When a Zn atom (bonded to 4 O; 3.49 Å from the defect) at interstitial H (charge -1; as H on metal; nearest metals Ga at 1.5 Å, Ga at 2.3 Å, Zn at 2.5 Å, Zn at 3.0 Å and Ga at 3.1 Å) in amorphous In-Ga-Zn oxide (In:Ga:Zn = 1:1:4) is calculated with LAK on r²SCAN geometries (remark: such values missed their lab check; a learned potential made the glass; usually not the lowest form at this charge), the QCC C_Q for Zn-67 is 24.8 MHz.
We ran RPBE//rev-vdW-DF2 on adsorbed CCCC on Al-terminated RuAl(100) (remark: the same calculation in rev-vdW-DF2 missed its lab check) and found that its formation energy relative to CH4(g) and H2(g) is 8.75 eV.
When hexagonal SiC (4H, P6₃mc) with 1.3×10²¹ Al atoms/cm³ occupying 2.78% of the Si positions (uncharged dopants in a regular array, each on a hexagonal site next to 4 carbon atoms, r2SCAN lattice as before doping, 3m symmetry at the dopant, SOC ignored) is calculated with HSE06 on r²SCAN geometries (remark: this method missed its lab check; another form is close in energy, and other methods may prefer it), the rigid-band optical mass of the undoped host at the same hole density is 1.03 mₑ and the unscreened intraband plasma energy ħω_p of the dopant-free host with the Fermi level rigidly shifted to the same hole density is 1.34 eV.
When a shorted capacitor of polar (Pca21) HfO2 (001) between Ti-ended TiN(111) electrodes (8 cation planes thick, rock-salt TiN strained to fit the film, abrupt single-domain model, polarization counted from cubic fluorite, at the interface that the polarization points toward) is calculated with r²SCAN+rVV10 (remark: not checked against measurements), the height of the first electrode layer above the film's outermost cations is 2.59 angstrom, the electrode rumpling (first atomic layer) is 0.25 angstrom, the areal charge density σ of the nearer electrode half from Bader analysis is 4.06 e/nm², the average atoms-in-molecules (AIM) charge q(O) of the film's outermost oxygen is -1.34 e and the maximum protrusion of film oxygen beyond the film's outermost cations is 1.38 angstrom.
We ran GGA-PBEsol on the Na interstitial in MgO (Fm-3m, #225) (lowest-energy structure on the migration pathway) (remark: a rival form or path lies close; not checked against measurements) and found that its defect relaxation volume in charge state +1 at E_F = E_VBM is 21.0 Å^3 and its V_rel (q = +1, E_F = CBM) is 30.8 Å^3.
When thermal ALD of Ru on Ru(0001) from Ru(cymene)(chd), then O2, then CH3OH (doses: 10 Pa for 2 s then 100 Pa for 10 s then 100 Pa for 10 s, with 5 s purges, chd: 1,3-cyclohexadiene, cymene: p-cymene) is calculated with a mean-field microkinetic model on rev-vdW-DF2 (worse than guessing on published processes) (remark: this model missed its lab check; the model has no sink for the precursor's carbon, so any that stays limits growth; no growth of Ru, with solid RuO2 favoured; that may be false, as this functional puts deposition too far uphill), the net Ru growth per cycle at 100 °C is 0.00 atoms/nm².
When Ge2H6 adsorbed on α-cristobalite SiO2(101) with 4.9 single silanols per nm² (coverage 0.61 per nm², intact) is calculated with rev-vdW-DF2//r²SCAN+rVV10 (remark: the same calculation in r2SCAN+rVV10 missed its lab check), the ΔE_ads (negative means binding) is -0.31 eV.
We ran r2SCAN meta-GGA on an O atom (bonded to 1 In and 2 Ga; to 2 In and 2 Ga without the defect; 3.89 Å from the defect) at an O vacancy holding one H (charge +1; as H on metal; the missing O was bonded to 1 In, 1 Ga and 2 Zn; nearest metals Ga at 1.9 Å, Zn at 2.4 Å, Zn at 2.5 Å, In at 2.8 Å and Ga at 3.3 Å) in InGaZnO4 (amorphous, quench rate = 270 K/ps) (remark: not checked against measurements; a learned potential made the glass; without the cell's charged background, about 0.2 eV higher per unit of positive charge; with the core hole its sign may differ) and found that its initial-state O 1s core-level shift (CLS) from the mean O binding energy in the defect-free film is -0.01 eV and its initial-state chemical shift of the O 1s XPS binding energy from the same atom's defect-free value is 0.05 eV.
We ran GGA-PBEsol on Be-substituted rocksalt MgO (4 Be_Mg per 16-f.u. cell) (one quasi-random supercell, (111)-oriented film, +1% epitaxial strain, P1 symmetry) (remark: not checked against measurements; for one orientation of the dopants) and found that its wavenumber of the lowest-lying optic mode at the Brillouin-zone centre (32-atom cell, no LO–TO splitting) is 165 cm^-1 and its highest zone-centre optical phonon frequency in the 32-atom cell without LO-TO splitting is 946 cm^-1.
When B on Si's site next to P on Si's site in beta-Si3N4 (P63/m) (charge -1, spin 1/2, about C1 symmetry, nucleus: N with 1 B at 1.60 Å, 1 P at 1.67 Å and 1 Si at 1.76 Å, 1.67 Å from the atom with the most spin) is calculated with DD-PBE0 on HSE06 geometries (remark: this charge is never the stable one), the a_iso(¹⁴N) is 61.3 MHz, the b(¹⁴N) in A∥ = a + 2b is 4.40 MHz, the quadrupolar coupling constant C_Q for nitrogen-14 is -2.53 MHz and the Voronoi atomic spin population ρ is 0.099 electrons.
We ran PBEsol on r²SCAN+rVV10 geometries on an antipolar o-Hf0.5Zr0.5O2 (010) film (Pbca, freestanding, 6 cation layers thick) (-1.5% equibiaxial strain, adsorbate-free, plane-by-plane Hf/Zr alternation, hkl relative to a 10.0 × 5.2 × 5.1 Å cell) (remark: not checked against measurements) and found that its surface energy γ (mean of both faces, relative to the equally strained crystal) is 1.8 J m-2, its total energy minus that of the strain-free bulk P21/c structure is 514.3 meV per cation, its bulk energy change from the unstrained monoclinic (P21/c) phase to the parent crystal at the slab's strain is 56.5 meV per cation and its vacuum-level difference ΔE_vac between the two sides (absolute value) is 0.19 eV.
When the Sb–Re pair (neutral atoms, isolated) (zero of energy at infinitely separated atoms, lowest electronic state obtained) is calculated with scalar-relativistic LDA (remark: not checked against measurements; lacks spin-orbit coupling, which matters here), the interatomic potential at 1.1 Å is 187.5 eV, the interatomic potential at 1.2 Å is 121.1 eV, the interatomic potential at 1.3 Å is 78.57 eV, the interatomic potential at 1.4 Å is 51.25 eV, the interatomic potential at 1.5 Å is 32.97 eV and the interatomic potential at 1.6 Å is 20.26 eV.
We ran r2SCAN meta-GGA on an O atom (bonded to 1 In and 3 Ga; 1.80 Å from the defect) at an O vacancy holding two H (charge +2; as one H on metal and a hydroxyl; the missing O was bonded to 1 In and 2 Ga; nearest metals Ga at 1.6 Å, In at 2.1 Å, Ga at 2.7 Å, Ga at 3.0 Å and In at 3.2 Å) in a-InGaO (In:Ga = 1:1) (remark: such values missed their lab check; a learned potential made the glass) and found that its ¹⁷O quadrupole coupling constant (C_Q) is -3.85 MHz and its electric-field-gradient (EFG) asymmetry η is 0.23.
When N on Si's site next to Sn on Si's site in diamond cubic Si (Fd-3m) (charge 0, spin 1/2, about C3v symmetry, nucleus: Si with 4 Si at 2.35 to 2.37 Å, 7.63 Å from the atom with the most spin, mean of 3 alike) is calculated with DD-PBE0 on HSE06 geometries, the Voronoi atomic spin population ρ is 0.006 electrons.
We ran ωB97M-V//ωB97X-D3(BJ) on the process e⁻ + Pd(OH) → Pd⁻ + OH (DEA, gas phase) (remark: not checked against measurements) and found that its reaction threshold energy from thermochemistry at 0 K is 1.98 eV.
When electron-impact cracking of SbFCl gas to SbCl⁺ + F + 2e⁻ is calculated with r²SCAN-D4//ωB97X-D3(BJ) (remark: not checked against measurements), the reaction threshold energy from thermochemistry at 0 K is 12.86 eV.
We ran scalar-relativistic MP2 on the Nb–Xe pair (neutral atoms, isolated) (zero of energy at infinitely separated atoms, lowest electronic state obtained) (remark: not checked against measurements) and found that its interatomic potential at 1.4 Å is 61.63 eV, its interatomic potential at 1.5 Å is 42.25 eV, its interatomic potential at 1.6 Å is 28.92 eV, its interatomic potential at 1.8 Å is 13.46 eV, its interatomic potential at 2 Å is 5.929 eV and its interatomic potential at 2.2 Å is 2.393 eV.
When H interstitial near the Si3N4–Si(001) interface (0.3 Å into the Si from interface 2, bonded to 1 N at charge +1, bonded to 1 N at charge -1) is calculated with HISS (remark: one site in one model; the H stays a proton, with its electrons on the stack's own atoms; the same calculation in HSE06 missed its lab check), the effective correlation energy U_eff at charge state 0 is 0.56 eV.
When the etch step (*Ge)(*GeH)2GeH + HF(g) → (*Ge)(*GeH)GeHF + *GeH2 (HF breaking the Ge-Ge chain bond) on Ge(110), with one H on each top Ge atom (1.36 nm² cell) is calculated with RPBE//r²SCAN+rVV10 (remark: not checked against measurements), the initial-state adsorption energy E_ad (negative for binding) is -0.01 eV and the product energy relative to the separated reactants is 1.01 eV.
We ran r²SCAN+rVV10 on monoclinic (P21/c) Hf0.5Zr0.5O2 with Al on 9.38% of the cation sites and P on 9.38% of the cation sites (stress-free, one quasi-random Hf13Zr13Al3P3O64 cell) (remark: not checked against measurements) and found that its K_VRH is 181 GPa and its arithmetic mean of the Voigt and Reuss shear moduli is 76 GPa.
We ran PBEsol ΔSCF on r²SCAN+rVV10 geometries on a surface Mo atom (bonded to O and 10 Mo, and to C of the adsorbate; 1.0 Å below the adsorbate-free surface's top heavy atom; one of 2 alike) beside reacted Mo(CO)6 (split into C5MoO5 (on Mo and O) and CO (on Mo)) on Mo(110)-(2×1) with 0.5 ML of O in threefold hollow sites (surface concentration Γ = 0.89 nm⁻²) (remark: its lab check passed, but had no case like this; other products may be lower) and found that its Mo 3d5/2 core-level binding energy relative to E_F (calibrated against one experimental peak) is 228.01 eV and its binding energy offset of the molybdenum 3d5/2 photoemission peak from the substrate's own peak is 0.11 eV.
We ran LAK + Boltzmann transport on Pnma Ru2Si(010) with a flat, clean surface ((1×1) surface cell) (remark: the same calculation in r2SCAN missed its lab check on pure metals) and found that its degree of diffuse electron scattering, 1 - p (0 when purely specular) is 0.456, its Δρ·d per surface, thick-film limit, averaged over current directions is 17.68 μΩ cm nm, its dρ/d(1/t) per surface in the thick-film limit, J ∥ [100] is 15.56 μΩ cm nm, its dρ/d(1/t) per surface in the thick-film limit, J ∥ [001] is 19.71 μΩ cm nm, its 1 - p, unrelaxed (0 for a specular surface) is 0.464 and its surface-scattering contribution to the resistivity–thickness product per surface, thick-film limit, for fully diffuse scattering (p = 0) is 38.81 μΩ cm nm.
When Sc-doped wurtzite GaN with Sc on 25% of cation sites ((0001) film, ε_xx = ε_yy = +3%, single SQS cell (Ga36Sc12N48)) is calculated with GGA-PBEsol (remark: not checked against measurements), the stiffened longitudinal acoustic velocity along c is 6.77 km s⁻¹.
We ran r²SCAN+rVV10//rev-vdW-DF2 on an adlayer of atomic Si on Si/Ti-terminated C54-TiSi2(131) (axes a < b < c) (slab cell with a surface area of 1.11 nm²) (remark: not checked against measurements) and found that its integral formation energy per adsorbate at 0.9 nm⁻², SiH4(g)/H2(g) references is -0.80 eV, its integral formation energy per adsorbate at 2.7 nm⁻², SiH4(g)/H2(g) references is -0.74 eV, its integral formation energy per adsorbate at 8.1 nm⁻², SiH4(g)/H2(g) references is -0.31 eV, its integral formation energy per adsorbate at 10.9 nm⁻², SiH4(g)/H2(g) references is -0.31 eV, its integral formation energy per adsorbate at 13.6 nm⁻², SiH4(g)/H2(g) references is -0.29 eV and its integral formation energy per adsorbate at 16.3 nm⁻², SiH4(g)/H2(g) references is -0.16 eV.